Cu2O (Pn-3m) (+4.5% shear strain between [110] and [001]) was studied in DFT (LDA), where its energy relative to the unstrained cell equals 0.280 meV/atom and its shear stress equals 0.171 GPa.

Y2Sc2AlN5 (R3m) (ε = +2% along [1-100], all other strain components zero) was studied in DFT-PBEsol, where its energy relative to the unstrained cell equals 5.105 meV/atom and its uniaxial stress, positive in tension equals 6.779 GPa.

Within SevenNet-l3i5 (machine-learned potential), Au2InAlS2Se2 (C2) (-2% equibiaxial strain in (010)) is found to have an energy relative to the unstrained cell of 4.172 meV/atom and a mean in-plane stress, positive in tension of -1.344 GPa.

Within PBEsol+D3, MgCdSSe (P3m1) (-1% biaxial strain in the (0001) plane) is found to have an energy relative to the unstrained cell of 1.267 meV/atom and a mean in-plane stress, positive in tension of -0.846 GPa.